Calculated properties

With RPBE//rev-vdW-DF2, we obtain for the reaction RhCl(CO)2* → Rh(CO)2* + Cl* on Rh(111) precovered with 15.9 Zn per nm² (1.01 nm² cell) (remark: it may split as it lands) a reaction barrier measured from the adsorbed reactant of 0.03 eV.
Calculations on the reaction BH2OC(CF3)(CHC(CF3)(O))* → BHOC(CF3)(CHC(CF3)(O))* + H* on Cu(111) with rev-vdW-DF2 (remark: this method missed its lab check; a lower, chelated state may have been missed) yield a reaction barrier measured from the adsorbed reactant of 0.44 eV.
With RPBE//rev-vdW-DF2, we obtain for CH3CH2I* → CH2CH2I* + H* on EtCp-precovered Mo(110) (2.3 EtCp/nm²) (surface cell area 1.75 nm²) (remark: the path may rise further; only an estimate, as no saddle converged; a reactant or product has no intact minimum; further bonds break past the saddle; the reactant is unbound in this method, so this means little) a reaction barrier measured from the adsorbed reactant of 0.53 eV.
Calculations on bond scission in IrH(PF3)4* to give IrH(PF3)3* and PF3* on Ir(111) with a pre-existing NH adlayer of density 5.6 nm⁻² (surface cell area 1.61 nm²) with rev-vdW-DF2 (remark: this method missed its lab check on clean surfaces' barriers; the layer has a lower arrangement that the search missed; the barrier may be too high, as the path starts above the reactants' lowest state; the layer rearranges into a higher form than its reference, and a lower one may exist; the search may have missed a lower arrangement of the layer; a lower path, on which other bonds change too, may exist; only an estimate, as no saddle converged) yield a reaction barrier measured from the adsorbed reactant of 0.73 eV and an energy of the activated complex relative to the reactant in the gas phase of -0.04 eV.
Calculations on AlI(ads) → Al(ads) + I(ads) on RhAl(110) (Al/Rh termination) with 7.9 P nm⁻² preadsorbed (surface cell area 1.01 nm²) with RPBE//rev-vdW-DF2 (remark: the surface itself rearranges; the layer rearranges into a lower form than its reference; the layer has a lower arrangement that the search missed; counts from the reactant's rearranged layer; the search may have missed a lower arrangement of the layer) yield a reaction barrier measured from the adsorbed reactant of 1.43 eV.
With r2SCAN+rVV10//rev-vdW-DF2, we obtain for AlH(CH3)2* dissociation to Al(CH3)2* and H* on the Al/Ni-terminated NiAl(110) surface at a preadsorbed CH3 coverage of 7.5 nm⁻² (surface cell area 0.94 nm²) (remark: the same calculation in rev-vdW-DF2 missed its lab check on clean surfaces' barriers; the layer rearranges into a lower form than its reference; an adsorbed state may be short-lived; the layer has a lower arrangement that the search missed; counts from the reactant's rearranged layer; the top may be too high, as its layer is in a higher form than the reactant's) a reaction barrier measured from the adsorbed reactant of 0.24 eV.
Calculations on the reaction SiCl2* → SiCl* + Cl* on Co/Si-terminated CoSi(100) precovered with 10.2 O per nm² (1.17 nm² cell) with r2SCAN+rVV10//rev-vdW-DF2 (remark: the same calculation in rev-vdW-DF2 missed its lab check on clean surfaces' barriers; the surface itself rearranges; the energy of spin polarization is rev-vdW-DF2's; the layer rearranges into a lower form than its reference; the saddle has no imaginary mode on a rigid slab; counts from the reactant's rearranged layer; may include a further rebuilding of the surface; the slab's lower magnetic state isn't used) yield a reaction barrier measured from the adsorbed reactant of 0.01 eV.
Calculations on the reaction H2* → 2 H* on Si-terminated tetragonal WSi2(112) precovered with 9.6 Cl per nm² (1.24 nm² cell) with RPBE//rev-vdW-DF2 (remark: a stray imaginary mode, so a lower structure may lie near; the surface itself rearranges; the layer rearranges into a lower form than its reference; the barrier may be far too high, as the path may not begin at the reactant's lowest pose; the saddle has no imaginary mode on a rigid slab; counts from the reactant's rearranged layer; the search may have missed a lower arrangement of the layer; may include a further rebuilding of the surface; DFT didn't follow the whole path) yield a reaction barrier measured from the adsorbed reactant of 0.95 eV.